DFT results

formula & symmetry & theory & enthalpy of formation [eV per atom] \\
\hline
Nb2Al2C & P63/mmc, #194 & r²SCAN & -0.41 \\
NbPo2 & P63/mmc, #194 & r2SCAN+rVV10 & -0.23 \\
KTa6Se8 & P-3, #147 & r²SCAN & -0.89 \\
Cu6MnHfSb6F42 & R-3, #148 & r2SCANh & -2.41 \\
PtTi9O20 & Cmmm & r²SCAN & -3.04 \\
Sr7PtSn8O24 & P4/mmm, #123 & r2SCANh & -2.29 \\
Ca2PbSnSi2O10 & P-1 & r²SCAN & -2.57 \\
Ti8Pt8GaGe4Si3 & I-4m2 & r²SCAN & -0.98 \\
Pr3SbSe3 & R3c, #161 & r2SCAN+rVV10 & -1.98 \\
Cs3Li2GeAs3 & C2/m, #12 & rev-vdW-DF2 & -0.56 \\
Pd9Ge2Te6 & Cm, #8 & r²SCAN & -0.37 \\
Sc2As & Ccce, #68 & r²SCAN & -0.98 \\